PbMn2Br6, Te substituting for Br (next to 3 Mn) in a sheet, 1 in 18 | HSE03 | electron affinity χ 5.75 eV
MgIr2Sn2 (0001) surface (P-3m1, trigonal), 10.8 Å thick film | r2SCAN | specific surface energy 0.89 J/m²
Hf5C4N (C2/m), (100) surface, 18.7 Å film | PBEsol | specific surface energy 4.33 J/m²
In5Al3As2Sb6 (Pm), Te substituting for Sb (site 1 of 6), 1 in 12 | optB88-vdW (remark: doubtful: it includes the strain energy of another functional's geometry) | ΔE_sub -0.11 eV
LaCrAs2 (R-3m), (11-20) surface, 6.0 Å film | PBEsol | work function 3.53 eV
TaWMoP3 (P-6m2, hexagonal), vanadium on the molybdenum site, 1 in every 6 substituted | PBEsol | density of electronic states g(E) within roughly 0.4 eV on either side of the Fermi level 0.417 states/eV per atom
Ca3Zn2Si4 (001) surface (C2/m, monoclinic), 16.2 Å thick film | PET-OMat-S (machine-learned potential) | specific surface energy 0.86 J/m²
LaPbSbO6 (P312, trigonal), neutral Cu_i defect, 27-atom cell, chemical potentials of the pure elements | AM05 (remark: doubtful: it includes the strain energy of another functional's geometry) | formation enthalpy 1.46 eV
AgCuF6 (R-3), Zn substituting for Cu, 1 in 4 | PBE0-1/3 | theoretical largest spacing between adjacent energy levels near the Fermi level 1.825 eV | theoretical gap between the highest occupied and lowest unoccupied levels 0.000 eV | total magnetic moment per cell 1 μB | largest single-site spin moment (m_max) 1.342 μB
Hf2TeSeH2I2 (Pm, monoclinic) | rVV10 | V/N 22.3 Å^3/atom
Ra2TlTaO6 (110) surface (Fm-3m, cubic), 6.0 Å thick film | HSE06 | theoretical E_gap 1.87 eV
TiNiCu2 (010) surface (P21/m, monoclinic), 5.6 Å thick film | r²SCAN+rVV10 | density of electronic states g(E) within roughly 0.2 eV on either side of the Fermi level 0.785 states/eV per atom
Ag2Cu5 (I4/mmm, tetragonal) | PET-OMat-S (machine-learned potential) | formation energy 0.05 eV per atom
ScSe (P-6m2, hexagonal), S_Se defect, 1 in every 18 substituted | r2SCAN | ΔE_sub -0.43 eV
YCuS2 (Pnma, orthorhombic) | PET-OMAD-S (machine-learned potential) | formation energy -1.44 eV per atom
Ti2Cr2C3N (11-20) surface (R-3m, rhombohedral), 5.9 Å thick film | HISS | density of electronic states g(E) within roughly 0.2 eV on either side of the Fermi level 0.249 states/eV per atom
Sr4Au2N (100) surface (I4/mmm, tetragonal), 10.1 Å thick film | PBEsol | specific surface energy 0.48 J/m²
YNi3AlB (P6/mmm, hexagonal), neutral v_Ni defect, 36-atom simulation cell | LDA | density of electronic states g(E) within roughly 0.4 eV on either side of the Fermi level 0.599 states/eV per atom
V5Si (100) surface (Cmmm, orthorhombic), 8.1 Å thick film | r²SCAN+D3(BJ) | specific surface energy 3.17 J/m²
La2PtNiZn4 (Amm2, orthorhombic) | PET-OMat-S (machine-learned potential) | formation energy -0.56 eV per atom
Mg2Pd3Sn2 (11-20) surface (R3m, rhombohedral), 4.5 Å thick film | r2SCAN | work function 4.10 eV
K2Hf2Br5Cl (Amm2, orthorhombic) | MS-B86bl (remark: doubtful: it includes the strain energy of another functional's geometry) | formation energy -1.22 eV per atom
Nb5Se4 (001) surface (I4/m, tetragonal), 5.1 Å thick film | r2SCAN | work function 3.82 eV
TiNb2Si3Ge3 (C2, monoclinic) | HSE06 | formation energy -0.50 eV per atom